DFT results

formula; space group; system; theory; remark; result
VTe5; #63; -; BEEF-vdW; -; magnetization M 0.17 μ_B/atom
V15Al; Pm-3m; neutral V vacancy (site 3 of 4), 32-atom cell, Al-rich; DFT (LDA); doubtful: it includes the strain energy of another functional's geometry; E_f 3.27 eV